Computed values

| Compound | Case | Theory | Remark | Log10 of the Eyring rate per bond in s⁻¹ (80 °C, 1 mol/L of etchant) |
|---|---|---|---|---|
| aqueous cleavage of the Si-O bond of Si(OSi(OH)3)(OH)2-OSi(OH)3 (a cluster model of SiO2) by F⁻ | 3 additional explicit H₂O, etchant at 1 mol L⁻¹, associative reaction path | PBE0-D3(BJ)/SMD//B3LYP-D4 | this method missed its lab check; the change with temperature is unreliable | 3.4 |